Simulation summary

r2SCAN+rVV10 predicts that a freestanding ZrO2 membrane with (011) faces and 8 cation layers, derived from the monoclinic P21/c polymorph (3 HCl adsorbed on each surface per 38 Å² cell) (remark: not checked against measurements) has a surface stress component parallel to the 5.13 Å lattice vector (positive = tensile) of -2.76 N/m, a τ_⊥ (surface stress normal to the 5.13 Å cell edge, tension positive) of -0.22 N/m and an absolute value of the shear surface stress τ_xy with x parallel to the 5.13 Å lattice vector of 1.34 N/m.